| crystal | symmetry | case | functional | remark | result |
|---|---|---|---|---|---|
| V2O5 | C2/m | Mo on V's site, in equilibrium with the phases into which the crystal would decompose | r2SCAN+rVV10 with HSE06 band edges | further charges may be stable | formation energy for E$_F$ in the middle of the band gap -0.57 eV |
| VRh2Pd | P4/mmm | - | DFT-r2SCAN | - | mean spins by Hirshfeld partitioning (V) 0.87 μB |
| orthorhombic PbBr$_2$(001)/hexagonal WS$_2$(0001) interface | - | - | r2SCAN+rVV10 with HSE06 band edges | this method missed its lab check | barrier height for electrons going from WS$_2$ to PbBr$_2$ 0.44 eV |
| CuAuSi | Fmmm | - | DFT-r2SCAN | - | unsigned quadrupole coupling constant (QCC) of Au 357 MHz; highest-frequency Au NQR line 179 MHz; Si quadrupolar asymmetry parameter η$_Q$ 0.02 |
| Ca3Pd7Au2 | R-3m | 197Au Mössbauer spectrum | DFT-r2SCAN | - | quadrupole splitting (QS) at the Au site -2.45 mm/s; electric field gradient V$_{zz}$ at Au -23.1 ×10²¹ V/m²; Au quadrupolar asymmetry parameter η$_Q$ 0.00 |
| RbCoOsP$_2$ | I$\bar{4}$m2 | - | DFT-r2SCAN | - | electric field gradient V$_{zz}$ at Os 18.3 ×10²¹ V/m²; Os quadrupolar asymmetry parameter η$_Q$ 0.00; unsigned quadrupole coupling constant (QCC) of Os 381 MHz; highest-frequency Os NQR line 191 MHz |
| glassy Ti$_{33.33}$O$_{66.67}$ (at.%) | - | carbon in an interstitial position (C$_{i}$), mean over sites | DFT-HSE06 | this method missed its lab check; a learned potential made the glass; only 2 of 6 sites gave a value | vertical trap level above the valence band edge for q = -2 → -1 2.41 eV; vertical trap depth below the conduction band edge for q = -2 → -1 1.83 eV |
| BaSnF6 | R-3, rhombohedral | point defect La_Ba, growth conditions most conducive to defect formation | r2SCAN with HSE06 band edges | - | formation energy for E$_F$ in the middle of the band gap -0.61 eV |
| MgZrAu$_2$Ga$_2$ | P$\bar{6}$m2 | - | DFT-r2SCAN | - | electric field gradient V$_{zz}$ at Au 30.0 ×10²¹ V/m²; Au quadrupolar asymmetry parameter η$_Q$ 0.00; unsigned quadrupole coupling constant (QCC) of Au 397 MHz; highest-frequency Au NQR line 198 MHz |
| Fe$_3$RhIr$_2$ | Cmmm | 193Ir Mössbauer resonance | DFT-r2SCAN | - | quadrupole splitting (QS) at the Ir site 0.25 mm/s; electric field gradient V$_{zz}$ at Ir 1.59 ×10²¹ V/m²; Ir quadrupolar asymmetry parameter η$_Q$ 0.30 |
| C | Fd-3m | As on C's site next to As on C's site | DFT-HSE06 | As_C–As_C(-2) is lower with its parts further apart | binding energy E$_b$ (positive = bound) for n-type limit, E$_F$ = E$_c$ 1.16 eV |
| CaTi2O5 | Pbam | Cl on O's site, site 4f at 0 0.5 0.29, in the growth that favours it most | r2SCAN with HSE06 band edges | further charges may be stable | formation energy for E$_F$ in the middle of the band gap 0.02 eV |
| MnFe$_3$ | P$\bar{6}$m2 | - | DFT-r2SCAN | - | energy of the lowest-lying plasmon 6.65 eV |
| Co$_4$PdPt$_3$ | C2/m | - | r2SCAN with spin–orbit coupling | - | m$_{orb}$(Pd) for M ∥ [0.43 0 1] 0.009 Bohr magnetons; μ$_{orb}$ of Pd (spins ∥ b) -0.001 Bohr magnetons |
| P-43m Cu3NbSe4(110) on P-4m2 AlInP2(112) [zincblende (110)] | - | - | r2SCAN+rVV10 | - | ideal work of separation (W$_{sep}$) 0.78 J/m2; interface dipole Δ 1.27 eV |
| AlGaN (Al content 50%)/In$_{0.25}$Al$_{0.375}$Ga$_{0.375}$N interface on GaN(0001) | - | - | HSE06 with spin–orbit coupling | this method failed a lab check: barrier for holes | barrier height for holes going from Al$_{0.5}$Ga$_{0.5}$N to In$_{0.25}$Al$_{0.375}$Ga$_{0.375}$N -0.298 eV |